Simulation summary

When the strontium rhodium silver phosphide SrRhAgP in P4/nmm, #129 is calculated with r2SCAN, the PDOS(EF) of strontium 4d orbitals per eV per atom of Sr is 0.33, the PDOS(EF) of rhodium 4d orbitals per eV per atom of Rh is 0.47, the PDOS(EF) of silver 4d orbitals per eV per atom of Ag is 0.024 and the PDOS(EF) of phosphorus 3p orbitals per eV per atom of P is 0.27.
When Cu6NbO8 in F222 is calculated with r2SCAN+U, the PDOS(EF) of copper 3d orbitals per eV per atom of Cu is 0.074, the PDOS(EF) of niobium 4d orbitals per eV per atom of Nb is 0.037 and the PDOS(EF) of oxygen 2p orbitals per eV per atom of O is 0.021.
We ran r2SCAN on the Ti-Ni-Al compound TiNi9Al2 in P4/mmm, #123 and found that its PDOS(EF) of titanium 3d orbitals per eV per atom of Ti is 0.23, its PDOS(EF) of nickel 3d orbitals per eV per atom of Ni is 0.71 and its PDOS(EF) of aluminum 3p orbitals per eV per atom of Al is 0.095.
When the Ca-Mg-Ag compound Ca3Mg4Ag4 in Immm, #71 is calculated with r2SCAN, the PDOS(EF) of calcium 3d orbitals per eV per atom of Ca is 0.57 and the PDOS(EF) of silver 4d orbitals per eV per atom of Ag is 0.027.
We ran r2SCAN on the Mg-Zn-In compound Mg3Zn2In in P4/mmm, #123 and found that its PDOS(EF) of zinc 3d orbitals per eV per atom of Zn is 0.005, its PDOS(EF) of indium 5s orbitals per eV per atom of In is 0.12 and its PDOS(EF) of indium 5p orbitals per eV per atom of In is 0.38.
We ran r2SCAN on the lanthanum manganese iridium silicide La2MnIr4Si3 in P-4m2, #115 and found that its PDOS(EF) of lanthanum 5d orbitals per eV per atom of La is 0.70, its PDOS(EF) of lanthanum 4f orbitals per eV per atom of La is 0.081, its PDOS(EF) of manganese 3d orbitals per eV per atom of Mn is 0.41, its PDOS(EF) of iridium 5d orbitals per eV per atom of Ir is 0.36 and its PDOS(EF) of silicon 3p orbitals per eV per atom of Si is 0.41.
When La4SbAsTe2 in P2/m, #10 is calculated with r2SCAN+rVV10, the PDOS(EF) of tellurium 5s orbitals per eV per atom of Te is 0.002 and the PDOS(EF) of tellurium 5p orbitals per eV per atom of Te is 0.069.
When Rh2SiAs in Pmn21, #31 is calculated with r2SCAN, the PDOS(EF) of rhodium 4d orbitals per eV per atom of Rh is 0.16, the PDOS(EF) of silicon 3p orbitals per eV per atom of Si is 0.085, the PDOS(EF) of arsenic 4s orbitals per eV per atom of As is 0.023 and the PDOS(EF) of arsenic 4p orbitals per eV per atom of As is 0.13.
We ran r2SCAN on BaAg in Pnma and found that its PDOS(EF) of barium 5d orbitals per eV per atom of Ba is 0.87 and its PDOS(EF) of silver 4d orbitals per eV per atom of Ag is 0.025.
When Ni2CoFe3(PO4)6 in R3 is calculated with r2SCAN+U, the PDOS(EF) of nickel 3d orbitals per eV per atom of Ni is 0.13, the PDOS(EF) of cobalt 3d orbitals per eV per atom of Co is 0.25, the PDOS(EF) of iron 3d orbitals per eV per atom of Fe is 0.28, the PDOS(EF) of phosphorus 3p orbitals per eV per atom of P is 0.006 and the PDOS(EF) of oxygen 2p orbitals per eV per atom of O is 0.54.
We ran r2SCAN+rVV10 on PtRh3Se8 in C2/m and found that its PDOS(EF) of platinum 5d orbitals per eV per atom of Pt is 0.14, its PDOS(EF) of rhodium 4d orbitals per eV per atom of Rh is 0.48 and its PDOS(EF) of selenium 4p orbitals per eV per atom of Se is 0.45.
When the Sc-Zr-In compound Sc3ZrIn4 in Pmma, #51 is calculated with r2SCAN, the PDOS(EF) of scandium 3d orbitals per eV per atom of Sc is 0.78, the PDOS(EF) of zirconium 4d orbitals per eV per atom of Zr is 0.81, the PDOS(EF) of indium 5s orbitals per eV per atom of In is 0.019 and the PDOS(EF) of indium 5p orbitals per eV per atom of In is 0.18.
We ran r2SCAN on CuGe3Se4 in Pmn21, #31 and found that its PDOS(EF) of copper 3d orbitals per eV per atom of Cu is 0.15, its PDOS(EF) of germanium 4s orbitals per eV per atom of Ge is 0.099, its PDOS(EF) of germanium 4p orbitals per eV per atom of Ge is 0.086 and its PDOS(EF) of selenium 4p orbitals per eV per atom of Se is 0.19.
When ordered LaTe0.5Se0.125S0.375 in R-3m, #166 is calculated with r2SCAN+rVV10, the PDOS(EF) of lanthanum 5d orbitals per eV per atom of La is 0.46, the PDOS(EF) of lanthanum 4f orbitals per eV per atom of La is 0.10, the PDOS(EF) of tellurium 5s orbitals per eV per atom of Te is 0.002, the PDOS(EF) of tellurium 5p orbitals per eV per atom of Te is 0.045, the PDOS(EF) of selenium 4p orbitals per eV per atom of Se is 0.029 and the PDOS(EF) of sulfur 3p orbitals per eV per atom of S is 0.024.
When the Ti-Pd-Pt compound TiPd2Pt in Cmcm, #63 is calculated with r2SCAN, the PDOS(EF) of titanium 3d orbitals per eV per atom of Ti is 0.37, the PDOS(EF) of palladium 4d orbitals per eV per atom of Pd is 0.17 and the PDOS(EF) of platinum 5d orbitals per eV per atom of Pt is 0.13.
When Ca6Bi2ON in Fm-3m is calculated with r2SCAN, the PDOS(EF) of calcium 3d orbitals per eV per atom of Ca is 0.30, the PDOS(EF) of bismuth 6s orbitals per eV per atom of Bi is 0.027, the PDOS(EF) of bismuth 6p orbitals per eV per atom of Bi is 0.033, the PDOS(EF) of oxygen 2p orbitals per eV per atom of O is 0.004 and the PDOS(EF) of nitrogen 2p orbitals per eV per atom of N is 0.005.
We ran r2SCAN on the calcium zirconium platinum silicide Ca2ZrPt3Si4 in P-4m2, #115 and found that its PDOS(EF) of calcium 3d orbitals per eV per atom of Ca is 0.20, its PDOS(EF) of zirconium 4d orbitals per eV per atom of Zr is 0.72, its PDOS(EF) of platinum 5d orbitals per eV per atom of Pt is 0.23 and its PDOS(EF) of silicon 3p orbitals per eV per atom of Si is 0.29.
We ran r2SCAN+rVV10 on the strontium molybdenum telluride SrMo6Te6 in P-6, #174 and found that its PDOS(EF) of strontium 4d orbitals per eV per atom of Sr is 0.11, its PDOS(EF) of molybdenum 4d orbitals per eV per atom of Mo is 0.24, its PDOS(EF) of tellurium 5s orbitals per eV per atom of Te is 0.002 and its PDOS(EF) of tellurium 5p orbitals per eV per atom of Te is 0.049.
When ordered CuSe0.5S0.5 in I-42d, #122 is calculated with r2SCAN, the PDOS(EF) of copper 3d orbitals per eV per atom of Cu is 0.59, the PDOS(EF) of selenium 4p orbitals per eV per atom of Se is 1.12 and the PDOS(EF) of sulfur 3p orbitals per eV per atom of S is 0.83.
When the Ni-Rh compound Ni3Rh7 in P-1, #2 is calculated with r2SCAN, the PDOS(EF) of nickel 3d orbitals per eV per atom of Ni is 1.12 and the PDOS(EF) of rhodium 4d orbitals per eV per atom of Rh is 1.20.
When the La-Ru-Sn compound La4Ru2Sn in Cc, #9 is calculated with r2SCAN, the PDOS(EF) of lanthanum 5d orbitals per eV per atom of La is 0.28, the PDOS(EF) of lanthanum 4f orbitals per eV per atom of La is 0.029, the PDOS(EF) of ruthenium 4d orbitals per eV per atom of Ru is 0.18, the PDOS(EF) of tin 5s orbitals per eV per atom of Sn is 0.012 and the PDOS(EF) of tin 5p orbitals per eV per atom of Sn is 0.27.
When the molybdenum platinum gallium nitride Mo3PtGaN in P213, #198 is calculated with r2SCAN, the PDOS(EF) of molybdenum 4d orbitals per eV per atom of Mo is 0.93, the PDOS(EF) of platinum 5d orbitals per eV per atom of Pt is 0.29, the PDOS(EF) of gallium 4s orbitals per eV per atom of Ga is 0.023, the PDOS(EF) of gallium 4p orbitals per eV per atom of Ga is 0.13 and the PDOS(EF) of nitrogen 2p orbitals per eV per atom of N is 0.096.
We ran r2SCAN on Y5Ir2In in I4/mcm and found that its PDOS(EF) of yttrium 4d orbitals per eV per atom of Y is 0.94, its PDOS(EF) of iridium 5d orbitals per eV per atom of Ir is 0.32, its PDOS(EF) of indium 5s orbitals per eV per atom of In is 0.016 and its PDOS(EF) of indium 5p orbitals per eV per atom of In is 0.68.
We ran r2SCAN on the Y-Ir-Zn compound Y5IrZn4 in P4/mmm, #123 and found that its PDOS(EF) of yttrium 4d orbitals per eV per atom of Y is 0.99, its PDOS(EF) of iridium 5d orbitals per eV per atom of Ir is 0.59 and its PDOS(EF) of zinc 3d orbitals per eV per atom of Zn is 0.019.
We ran r2SCAN on the strontium magnesium zinc germanide Sr2MgZn4Ge3 in P-4m2, #115 and found that its PDOS(EF) of strontium 4d orbitals per eV per atom of Sr is 0.29, its PDOS(EF) of zinc 3d orbitals per eV per atom of Zn is 0.009, its PDOS(EF) of germanium 4s orbitals per eV per atom of Ge is 0.017 and its PDOS(EF) of germanium 4p orbitals per eV per atom of Ge is 0.27.
When Ba3Ge4Si2 in C2/m is calculated with r2SCAN, the PDOS(EF) of barium 5d orbitals per eV per atom of Ba is 0.38, the PDOS(EF) of germanium 4s orbitals per eV per atom of Ge is 0.014, the PDOS(EF) of germanium 4p orbitals per eV per atom of Ge is 0.30 and the PDOS(EF) of silicon 3p orbitals per eV per atom of Si is 0.31.
We ran r2SCAN on the Y-Sc-Au compound YScAu4 in P4/mmm, #123 and found that its PDOS(EF) of yttrium 4d orbitals per eV per atom of Y is 0.50, its PDOS(EF) of scandium 3d orbitals per eV per atom of Sc is 0.56 and its PDOS(EF) of gold 5d orbitals per eV per atom of Au is 0.029.
When the barium gold silicide BaAuSi in P-6m2, #187 is calculated with r2SCAN, the PDOS(EF) of barium 5d orbitals per eV per atom of Ba is 0.49, the PDOS(EF) of gold 5d orbitals per eV per atom of Au is 0.19 and the PDOS(EF) of silicon 3p orbitals per eV per atom of Si is 1.08.
When the lanthanum indium selenide La3InSe2 in Immm, #71 is calculated with r2SCAN+rVV10, the PDOS(EF) of lanthanum 5d orbitals per eV per atom of La is 0.35, the PDOS(EF) of lanthanum 4f orbitals per eV per atom of La is 0.060, the PDOS(EF) of indium 5s orbitals per eV per atom of In is 0.003, the PDOS(EF) of indium 5p orbitals per eV per atom of In is 0.38 and the PDOS(EF) of selenium 4p orbitals per eV per atom of Se is 0.037.
We ran r2SCAN on the silver magnesium aluminum sulfide Ag2MgAlS4 in I-4, #82 and found that its PDOS(EF) of silver 4d orbitals per eV per atom of Ag is 0.56, its PDOS(EF) of aluminum 3p orbitals per eV per atom of Al is 0.031 and its PDOS(EF) of sulfur 3p orbitals per eV per atom of S is 0.75.
When the copper iridium chloride Cu5IrCl12 in C2/m, #12 is calculated with r2SCAN+U+rVV10, the PDOS(EF) of copper 3d orbitals per eV per atom of Cu is 0.57, the PDOS(EF) of iridium 5d orbitals per eV per atom of Ir is 0.23 and the PDOS(EF) of chlorine 3p orbitals per eV per atom of Cl is 0.15.
We ran r2SCAN on the W-Mo compound WMo5 in C2/m, #12 and found that its PDOS(EF) of tungsten 5d orbitals per eV per atom of W is 0.39 and its PDOS(EF) of molybdenum 4d orbitals per eV per atom of Mo is 0.48.